Relaxed structures from a DFT study of gaseous CoCp(PF3); name: (cyclopentadienyl)(trifluorophosphine)cobalt

They can include metastable forms and fragments. An ion may have rearranged or come apart. Learned potentials proposed many of the starting structures.

The neutral form of CoCp(PF3) (5 C, 1 Co, 3 F, 5 H and 1 P atoms, triplet), relaxed in ωB97X-D3(BJ):
15
pbc="F F F"
Co -0.758 0.387 0.196
C 1.388 0.154 -0.246
C 1.179 1.136 0.758
C 0.531 0.507 1.87
C 0.352 -0.875 1.539
C 0.877 -1.09 0.237
H 1.86 0.318 -1.215
H 1.469 2.185 0.696
H 0.279 0.98 2.819
H -0.101 -1.632 2.179
H 0.892 -2.04 -0.298
F -0.919 -0.652 -2.708
P -1.752 0.095 -1.613
F -3.058 -0.769 -1.717
F -2.238 1.296 -2.499

The cation of CoCp(PF3) (5 C, 1 Co, 3 F, 5 H and 1 P atoms, charge +1, quartet), relaxed in ωB97X-D3(BJ):
15
pbc="F F F"
Co -0.761 0.14 0.315
C 1.361 -0.166 -0.331
C 1.261 0.962 0.53
C 0.725 0.524 1.782
C 0.485 -0.883 1.685
C 0.874 -1.303 0.372
H 1.731 -0.158 -1.357
H 1.55 1.984 0.282
H 0.56 1.145 2.663
H 0.107 -1.527 2.481
H 0.819 -2.322 -0.016
F -1.127 -0.004 -2.91
P -1.938 0.357 -1.658
F -3.194 -0.509 -1.833
F -2.454 1.76 -2.005

The anion of CoCp(PF3) (5 C, 1 Co, 3 F, 5 H and 1 P atoms, charge -1, doublet), relaxed in ωB97X-D3(BJ):
15
pbc="F F F"
Co -0.497 0.097 -0.286
C 1.796 0.037 -0.028
C 1.219 1.106 0.714
C 0.33 0.544 1.681
C 0.358 -0.876 1.521
C 1.266 -1.183 0.469
H 2.504 0.139 -0.852
H 1.432 2.167 0.576
H -0.238 1.096 2.431
H -0.203 -1.601 2.113
H 1.497 -2.182 0.093
F -1.712 -0.504 -3.11
P -1.886 0.149 -1.632
F -3.36 -0.509 -1.446
F -2.507 1.52 -2.244
